Simulation summary

According to r2SCAN, N1 Nb1 (Fm-3m) (under a constant hydrostatic tension of 2 GPa, in shear on (110) along [1-10], other stresses relaxed, stress and strain counted from the hydrostatic state) (remark: in r2SCAN the structure is unstable, or nearly so, even before it's strained) has a bond distance r_Nb–N (bond with the largest elongation, shear strain 17.5%) of 2.474 angstrom and a bond distance r_Nb–N (bond with the largest elongation, shear strain 21%) of 2.537 angstrom.